DFT results

Crystal	Symmetry	Method	Energy of formation [eV per atom]	experimental value
Ca₂AuBi	Fm-3m, No. 225	r2SCAN meta-GGA	-0.93	-
Zn₃Be₄O₇	Cmc2₁, No. 36	r2SCAN meta-GGA	-2.35	-
CsInB₂N₂	R-3m, No. 166	r2SCAN+rVV10	-0.99	-
SrCaGaTaO₆	Pc, No. 7	r2SCAN meta-GGA	-3.04	-
Ta₄S₉	Pmma, No. 51	r2SCAN+rVV10	-1.11	-
β-V₂O₅	P2₁/m, No. 11	r2SCAN+U+rVV10	-2.25	V2O5 (Pmmn): formation enthalpy -1561.5 kJ/mol
NaSr₃Hf₂Ta₃N₁₀	P1, No. 1	r2SCAN meta-GGA	-1.40	-
KAgBeSiS₄	I-4, No. 82	r2SCAN meta-GGA	-0.91	-
NbNi₆As	Pm-3m, No. 221	r2SCAN meta-GGA	-0.15	-
LaGeSe₄	P2₁/m, No. 11	r2SCAN+D4	-1.02	-
ThCo3	Cmcm	r2SCAN meta-GGA	-0.04	-
Li7TaO6	R3	r2SCAN meta-GGA	-2.38	-
NaTi₅O₄	R3m, No. 160	r2SCAN+rVV10	-2.28	-
La₂NiBi	Pnma, No. 62	DFT (PBEsol)	-0.69	-
TiMoN₂	Pnma, No. 62	DFT (PBEsol)	-1.21	-
CsV₄O₈	Cm, No. 8	r2SCAN meta-GGA	-2.55	-